Simulation summary

Q: What does r²SCAN give for a neutral Zr-on-Ni antisite (5-fold site) in Zr2PtNi3Si4 (space group P-4m2) (40-atom cell)?
A: The density of states within about 0.4 eV of the Fermi energy is 0.495 states/eV per atom.

Q: What does PBEsol give for a neutral vacancy on the P sublattice (V_P) (site 3 of 3) in monoclinic Y8P4Se3 (space group No. 12) (supercell of 30 atoms)?
A: The density of states within about 0.4 eV of the Fermi energy is 0.424 states/eV per atom.

Q: What does HSE06 give for tetragonal BaYAu2 (space group No. 123)?
A: The density of states within about 0.4 eV of the Fermi energy is 0.669 states/eV per atom.

Q: What does WC give for neutral interstitial H (H_i) in tetragonal BaCa4Zn (space group No. 123) (supercell of 24 atoms)?
A: The density of states within about 0.4 eV of the Fermi energy is 1.132 states/eV per atom.

Q: What does HSE06 give for Nb-site Ti (Ti_Nb) (next to 8 Nb) in tetragonal Nb3Ru (space group No. 123) (1 of 24 replaced)?
A: The density of states within about 0.4 eV of the Fermi energy is 0.480 states/eV per atom.

Task: estimate the WC result for orthorhombic Sr4MoAlO8 (space group No. 65).
Answer: density of states within about 0.4 eV of the Fermi energy 0.305 states/eV per atom and spin polarisation of the electronic states near the Fermi level 64.97 %

Task: estimate the optB88-vdW result for Al-site Sb (Sb_Al) in L12 trinickel aluminide (1 of 8 replaced).
Answer: density of states within about 0.4 eV of the Fermi energy 0.924 states/eV per atom and maximum local spin moment 0.211 Bohr magnetons

Task: estimate the AM05 result for Sc4Pt2Zn (space group R-3m).
Answer: density of states within about 0.4 eV of the Fermi energy 0.760 states/eV per atom

Q: What does r2SCAN+D3(BJ) give for 4Hc-TaSe2 (space group P63mc)?
A: The density of states within about 0.4 eV of the Fermi energy is 0.636 states/eV per atom.

Q: What does r²SCAN give for cubic LaYAl2 (space group No. 225)?
A: The density of states within about 0.4 eV of the Fermi energy is 0.391 states/eV per atom.

Task: estimate the LDA result for cubic HfCoNiIn (space group No. 216).
Answer: density of states within about 0.4 eV of the Fermi energy 0.778 states/eV per atom, spin polarisation of the electronic states near the Fermi level -6.24 % and maximum local spin moment 0.363 Bohr magnetons

Task: estimate the HSE06 result for monoclinic MgMoSe4 (space group No. 13).
Answer: density of states within about 0.4 eV of the Fermi energy 0.202 states/eV per atom

Task: estimate the WC result for monoclinic In6Ga (space group No. 12).
Answer: density of states within about 0.4 eV of the Fermi energy 0.390 states/eV per atom

Task: estimate the PBEsol result for a neutral Pd vacancy (12-fold site) in ScPd5Si (space group P4/mmm) (28-atom cell).
Answer: density of states within about 0.4 eV of the Fermi energy 0.223 states/eV per atom

Task: estimate the vdW-DF3-opt2 result for trigonal Hf3Zr2TaN6 (space group No. 156).
Answer: density of states within about 0.4 eV of the Fermi energy 0.285 states/eV per atom

Q: What does r²SCAN give for In substituting for Pd (site 1 of 3) in La2Pd4Ge3Si (space group P-4m2) (1 in 16)?
A: The density of states within about 0.4 eV of the Fermi energy is 0.441 states/eV per atom.